Computed values

- the gas-phase ion-pair formation e⁻ + InBr3(C2H4) → InBr2(C2H4)⁺ + Br⁻ + e⁻: ωB97M-V//ωB97X-D3(BJ) (remark: not checked against measurements) thermochemical threshold at 0 K 7.08 eV